Simulation summary

Bi2TeSe in R-3m by r2SCAN+rVV10 → density 8.67 g/cm³, energy above competing phases 173 meV/atom, cohesive energy 2.71 eV/atom, states at Fermi level 0.48 per eV per atom
Li2In4AlAs3Se4 in I-4m2 by r2SCAN+rVV10 → density 4.77 g/cm³, energy above competing phases 30 meV/atom, cohesive energy 3.46 eV/atom
Mn2Ti3GeO12 in Cmmm by r2SCAN+U → density 4.84 g/cm³, energy above competing phases 14 meV/atom
barium iridium oxide (Ba₇Ir₆O₁₉) in C2/m, no. 12 by r²SCAN → density 8.65 g/cm³, energy above competing phases 1 meV/atom, cohesive energy 5.37 eV/atom
TlBa2BiTi4O12 in Amm2 by r²SCAN → density 6.55 g/cm³, energy above competing phases 27 meV/atom, cohesive energy 5.98 eV/atom
vanadium chromium aluminum boride (VCrAlB₂) in Cmcm, no. 63 by GGA-PBEsol → density 5.22 g/cm³, energy above competing phases 65 meV/atom, states at Fermi level 0.81 per eV per atom
Ge₃Ir₂Te₃ in R3̄, no. 148 by r2SCAN+rVV10 → density 9.03 g/cm³, cohesive energy 4.73 eV/atom
lithium beryllium tin telluride (Li₂BeSnTe₄) in I4̄, no. 82 by r2SCAN+rVV10 → density 4.64 g/cm³, energy above competing phases 6 meV/atom, cohesive energy 3.20 eV/atom
Pd3H2 in R-3c by r²SCAN → density 10.57 g/cm³, energy above competing phases 27 meV/atom, cohesive energy 3.46 eV/atom, states at Fermi level 0.26 per eV per atom
ZrAlGe2 in P4/mmm by r²SCAN → density 6.21 g/cm³, energy above competing phases 237 meV/atom, cohesive energy 4.51 eV/atom, states at Fermi level 0.45 per eV per atom
scandium sulfide (ScS₂) in C2/m, no. 12 by r²SCAN → density 2.83 g/cm³, energy above competing phases 74 meV/atom, cohesive energy 5.07 eV/atom
neodymium copper oxide (NdCuO₃) in R3̄c, no. 167 by r2SCAN+U → density 7.58 g/cm³, energy above competing phases 38 meV/atom
V2WSe3S3 in P63cm by r2SCAN+rVV10 → density 5.97 g/cm³, energy above competing phases 72 meV/atom, cohesive energy 4.80 eV/atom
In₄PbBi₃ intermetallic in P4mm, no. 99 by r2SCAN+rVV10 → density 8.94 g/cm³, energy above competing phases 41 meV/atom, cohesive energy 2.66 eV/atom, states at Fermi level 0.519 per eV per atom
erbium rhenium oxide (ErReO₅) in I4̄, no. 82 by PBE0 → density 5.42 g/cm³, energy above competing phases 63 meV/atom
LiY3MgAs4 in R3m by r2SCAN+rVV10 → density 4.85 g/cm³, cohesive energy 4.68 eV/atom
lutetium copper oxide (LuCuO₂) in P6₃/mmc, no. 194 by r2SCAN+U → density 7.74 g/cm³, energy above competing phases 24 meV/atom
Fe₂CoIr intermetallic in P4/mmm, no. 123 by r²SCAN → density 12.01 g/cm³, energy above competing phases 21 meV/atom, cohesive energy 5.48 eV/atom, states at Fermi level 0.67 per eV per atom
AgCd3 in Fm-3m by r²SCAN → density 9.33 g/cm³, energy above competing phases 56 meV/atom, cohesive energy 1.51 eV/atom, states at Fermi level 0.19 per eV per atom
NO₂F (nitryl fluoride) in Cmcm, no. 63 by r2SCAN+rVV10 → density 2.08 g/cm³, energy above competing phases -136 meV/atom, cohesive energy 3.38 eV/atom [observed: NO2F (solid): density 1.92 g/cm³]
Cs₂GeCl₄ in Cmcm, no. 63 by r2SCAN+rVV10 → density 3.36 g/cm³, energy above competing phases 15 meV/atom, cohesive energy 3.35 eV/atom
strontium copper nickel oxide (Sr₂CuNiO₄) in Amm2, no. 38 by r2SCAN+U → density 5.21 g/cm³, energy above competing phases 92 meV/atom
SrAlGeO3(BO3) in P-3 by r²SCAN → density 4.26 g/cm³, energy above competing phases 40 meV/atom, cohesive energy 5.98 eV/atom
OsPTe in P2₁/c, no. 14 by r2SCAN+rVV10 → density 10.34 g/cm³, cohesive energy 5.32 eV/atom
potassium silver thorium sulfide (KAgThS₃) in Cmcm, no. 63 by r2SCAN+rVV10 → density 5.14 g/cm³, energy above competing phases -10 meV/atom, cohesive energy 4.88 eV/atom
Sr₂LaMgIr intermetallic in P4/mmm, no. 123 by r²SCAN → density 5.05 g/cm³, energy above competing phases 100 meV/atom, cohesive energy 3.56 eV/atom, states at Fermi level 0.62 per eV per atom
gold cadmium silicide (Au₅CdSi) in P4/mmm, no. 123 by r²SCAN → density 14.92 g/cm³, cohesive energy 3.35 eV/atom, states at Fermi level 0.296 per eV per atom
titanium indium oxide (Ti₂InO) in P6₃/mmc, no. 194 by r2SCAN+rVV10 → density 6.67 g/cm³, energy above competing phases 107 meV/atom, cohesive energy 5.31 eV/atom, states at Fermi level 0.68 per eV per atom
beryllium niobium nitride (Be₃Nb₂N₄) in P6̄m2, no. 187 by r²SCAN → density 5.77 g/cm³, energy above competing phases 15 meV/atom, cohesive energy 6.06 eV/atom, states at Fermi level 0.01 per eV per atom
stannite-type CuZn₂GaSe₄ by r²SCAN → density 5.41 g/cm³, energy above competing phases 4 meV/atom, cohesive energy 3.18 eV/atom
YNbOTe₂ in R3̄m, no. 166 by HSE06+D3 → density 7.26 g/cm³, energy above competing phases 125 meV/atom
(NO₂)B₂F₇ in C2/c, no. 15 by r2SCAN+rVV10 → density 2.21 g/cm³, cohesive energy 4.66 eV/atom